First-principles data

We ran PBEsol on Pb4Sn4S4TeSe3 in R3m and found that its formation energy referenced to the R3m phases of PbSnSSe and PbSnSTe is 7.654 meV/atom.